Computed values

| Formula | Symmetry | Case | Functional | Formation energy [eV/atom] |
|---|---|---|---|---|
| Tl₂HgCd₂Te₄ | C2/c | - | r2SCAN+rVV10 | -0.36 |
| Cs₂HgBr₂Cl₂ | I4/mmm | - | r2SCAN+rVV10 | -1.60 |
| CrVI₆ | Fdd2 | - | r2SCAN+rVV10 | -0.67 |
| Ni₂GaO₄ | Imma | - | r2SCAN+U | -1.42 |
| LiPO₂F₂ | Pnma | - | PBE0 | -2.59 |
| U₂Mo₃Si₄ | P2₁/c | - | GGA-PBEsol | -0.42 |
| CuScP₂Se₆ | P31c | - | r²SCAN | -0.61 |
| Lu₃Ni₂CuGa₃ | P6̄2m | no spin | r²SCAN | -0.61 |